Calculated properties

According to DFT-HSE06, a (101̄0) slab of rhombohedral Sc₄PdCu₂Ga [#166] (6.6 Å film) (remark: doubtful: it includes the strain energy of another functional's geometry) has a surface energy of 1.50 J/m².